DFT-r2SCAN run on Ni₂Ta₂Ti₃B₁₁ (Imm2) finished: B0 = 263 GPa
r²SCAN+rVV10 run on MgNi(CN2)2 (Pnnm) finished: average volume per atom = 10.2 Å³ per atom
DFT-r2SCAN run on Ba2LaSbO6 (R-3) finished: density ρ = 6.49 g cm⁻³, energy relative to the most stable decomposition products = -91 meV atom⁻¹, cohesive energy = 5.62 eV/atom
DFT-r2SCAN run on NiTi2S4 (C2/m) finished: average volume per atom = 16.3 Å³ per atom
DFT-PBE run on Ga2Zr4TiN3 (R3m) finished: total magnetic moment per atom = 0.00 μ_B/atom
DFT-PBEsol run on LaThAl2 (Pmmn) finished: average volume per atom = 26.9 Å³ per atom
DFT-PBEsol run on BiHgCs₆F₂ (Fm3̄m) finished: density ρ = 5.13 g cm⁻³, density of states at the Fermi level = 0.52 per eV per atom
DFT-r2SCAN run on Sc2TiC3 (P63/mmc), no spin finished: density ρ = 4.00 g cm⁻³, cohesive energy = 6.63 eV/atom, density of states at the Fermi level = 0.07 per eV per atom
r²SCAN+rVV10 run on Hg₄Au₃Ag₅P₈ (Pmm2) finished: shear modulus μ = 20 GPa, modulus of elasticity = 54 GPa
DFT-r2SCAN run on sodium perrhenate (Cmcm) finished: r2SCAN high-frequency relative permittivity = 2.56
PBEsol+DMFT at 600 K, paramagnetic run on Ti₃ScO₆ (R3), double counting: following, kelvin: 600 finished: energy gap from paramagnetic DMFT = 0.0 eV, DMFT mass renormalization = 1.8, linear specific-heat coefficient γ (DMFT, per f.u.) = 21.1 mJ/(mol K²), largest long-lived local moment of the paramagnet along a single axis from dynamical mean-field theory = 0.6 μ_B, largest instantaneous local magnetic moment along one axis from DMFT = 1.41 μ_B
r²SCAN+U run on barium hexafluorotitanate (R3̄m) finished: average volume per atom = 14.3 Å³ per atom
r²SCAN+rVV10 run on VO(PO4) (P4/n) finished: B0 = 50 GPa
DFT-PBE run on ScPt2Be (Pnma) finished: density ρ = 12.43 g cm⁻³, energy relative to the most stable decomposition products = -22 meV atom⁻¹, cohesive energy = 5.73 eV/atom, density of states at the Fermi level = 0.51 per eV per atom
DFT-r2SCAN run on FeNiBe6 (Pmmm) finished: average volume per atom = 8.3 Å³ per atom
r²SCAN+U run on TiRbF₅ (Imma) finished: total magnetic moment per atom = 0.00 μ_B/atom
DFT-r2SCAN run on Ba3Si4H2 (P42/mnm) finished: ΔEf = -0.45 eV/atom
DFT-r2SCAN run on ScNb2Si2 (I4/mmm) finished: ΔEf = -0.62 eV/atom
DFT-r2SCAN run on Fe₂LiRbO₄ (Pma2) finished: density ρ = 3.73 g cm⁻³, energy relative to the most stable decomposition products = 37 meV atom⁻¹, cohesive energy = 4.70 eV/atom
r²SCAN+rVV10 run on RhTeCl (Pmmn) finished: ΔEf = -0.65 eV/atom
r²SCAN+rVV10 run on manganese bromide (P2/m) (remark: the magnetic order is undecided) finished: largest local moment = 4.48 μ_B, net magnetization = 0.25 T, E(lowest non-FM order) − E(FM) = -29 meV per magnetic atom [experiment: MnBr2 (trigonal, P-3m1): ordered moment = 5 μB (for Mn, 1.35 K)]
r²SCAN+U run on C2/c ferrous metasilicate clinopyroxene finished: largest local moment = 3.51 μ_B, net magnetization = 0.00 T, E(lowest non-FM order) − E(FM) = -1 meV per magnetic atom
DFT-r2SCAN run on orthorhombic BaCl2 (Pnma), (111) surface finished: E_surf = 0.31 J/m^2
r²SCAN linear response, mean field run on PdNiPbF₆ (P2₁), transition: Néel finished: molecular-field Néel point from a linear-response calculation = 526 K